- the gas-phase dissociative electron attachment e⁻ + Cu(dmap)2 → Cu(dmap)⁻ + dmap, dmap: 1-dimethylamino-2-propoxo: PBE0-D3(BJ)//ωB97X-D3(BJ) (remark: not checked against measurements) thermochemical threshold at 0 K 3.13 eV
- polar dissociation of an isolated CF3SO3H molecule to CF2SO2OH⁺ and F⁻ by electron impact, parent molecule: trifluoromethanesulfonic acid: CCSD(T)//ωB97X-D3(BJ) (remark: not checked against measurements) thermochemical threshold at 0 K 10.89 eV
- gas-phase negative ion formation via e⁻ + AsH2Br → AsHBr⁻ + H: ωB97M-V//ωB97X-D3(BJ) (remark: not checked against measurements) thermochemical threshold at 0 K 1.31 eV
- gas-phase dissociative ionization e⁻ + Mo(NMe2)3 → Mo(NMe2)2⁺ + NMe2 + 2 e⁻: PBE0-D3(BJ)//ωB97X-D3(BJ) (remark: not checked against measurements) thermochemical threshold at 0 K 8.85 eV
- gas-phase dissociative attachment (e + Mo(NH2)3 → NH2⁻ + Mo(NH2)2): r2SCAN-D4//ωB97X-D3(BJ) (remark: not checked against measurements) thermochemical threshold at 0 K 2.92 eV
- the gas-phase dissociative ionization e⁻ + HfFCl2 → HfFCl⁺ + Cl + 2 e⁻: PBE0-D3(BJ)//ωB97X-D3(BJ) (remark: not checked against measurements) thermochemical threshold at 0 K 12.70 eV
- the gas-phase ion-pair formation e⁻ + AsOBr2 → AsOBr⁺ + Br⁻ + e⁻: ωB97M-V//ωB97X-D3(BJ) (remark: not checked against measurements) thermochemical threshold at 0 K 7.90 eV
- polar dissociation of an isolated CS2 molecule to CS⁺ and S⁻ by electron impact: ωB97M-V//ωB97X-D3(BJ) (remark: not checked against measurements) thermochemical threshold at 0 K 13.92 eV
- the gas-phase dissociative electron attachment e⁻ + InMe(OH) → InMe⁻ + OH: ωB97M-V//ωB97X-D3(BJ) (remark: not checked against measurements) thermochemical threshold at 0 K 2.34 eV
- polar dissociation of an isolated WOCl2 molecule to WCl2⁺ and O⁻ by electron impact: PBE0-D3(BJ)//ωB97X-D3(BJ) (remark: not checked against measurements; a ground state's spin is unsure) thermochemical threshold at 0 K 14.14 eV
- ionizing electron–MoCl4(OH) collision producing MoCl4 + OH⁺ + 2e in the gas phase: r2SCAN-D4//ωB97X-D3(BJ) (remark: not checked against measurements) thermochemical threshold at 0 K 15.65 eV
- gas-phase dissociative electron attachment e⁻ + SbHMe → SbMe⁻ + H: CCSD(T)//ωB97X-D3(BJ) (remark: not checked against measurements) thermochemical threshold at 0 K 1.58 eV
- gas-phase reaction e + TaCl2Br2 → TaCl2Br + Br⁺ + 2e: CCSD(T)//ωB97X-D3(BJ) (remark: not checked against measurements; a ground state's spin is unsure) thermochemical threshold at 0 K 15.42 eV
- gas-phase reaction e + AsO2I → AsOI + O⁺ + 2e: r2SCAN-D4//ωB97X-D3(BJ) (remark: not checked against measurements) thermochemical threshold at 0 K 16.81 eV
- electron-induced fragmentation of a free Al(OSiH3) molecule into a singly charged aluminum cation, neutral SiH3O and 2 outgoing electrons: ωB97M-V//ωB97X-D3(BJ) (remark: not checked against measurements) thermochemical threshold at 0 K 11.62 eV
- gas-phase dissociative electron attachment e⁻ + Sn(SiMe3)Cl3 → SnCl3⁻ + SiMe3: B2GP-PLYP-D3(BJ)//ωB97X-D3(BJ) (remark: not checked against measurements) thermochemical threshold at 0 K -0.94 eV